DFT results

Formula, Space group, Theory, Bulk modulus K [GPa]
ZrHg3S2F6, P-3m1, r2SCAN, 32
MnGaAlO4 (manganese gallium aluminum oxide), Cmcm, r2SCAN+U, 149
LaNiO2(O2), P-1, r2SCAN+U, 111
hexagonal perovskite Ir2MgBa3O9, -, r2SCAN, 121
Zr(C2O4)(OH)2, C2/c, r2SCAN, 63
Hf-Mn-Al compound Hf2Mn3Al, P63/mmc, r2SCAN, 97
BaZnSi (barium zinc silicide), P63/mmc, r2SCAN, 48
RuNbO4, I41md, r2SCAN, 249
Be2Te7Cl6, Pnnm, r2SCAN+rVV10, 22
La-Y-In compound LaY2In6, P6/mmm, r2SCAN, 61
Co4Ga, P-1, r2SCAN, 183
Ca4P6O19, P-1, r2SCAN, 69
W2CoIr5, Amm2, r2SCAN, 347
Zr6Sb2P, P-62m, r2SCAN, 126
VMoS4 (vanadium molybdenum sulfide), P-6m2, r2SCAN+rVV10, 54
MgPTe3, C2/m, r2SCAN+rVV10, 23
Mn5S8 (manganese sulfide), C2/m, r2SCAN, 42
Mg-Ga-Sn compound MgGa2Sn, P4/mmm, r2SCAN, 54
AlZnIr2Ni2Ti2, P-4m2, r2SCAN, 210
Sc-Fe-Rh compound Sc4FeRh5, P4/mmm, r2SCAN, 158
Zr2CoIrSb2 (zirconium cobalt iridium antimonide), Pm, r2SCAN, 152
Mg-Zn-Al compound Mg3Zn8Al, R3m, r2SCAN, 76
gallium borate, Pnma, r2SCAN, 203
Tb-Ga compound TbGa3, P63/mmc, r2SCAN, 79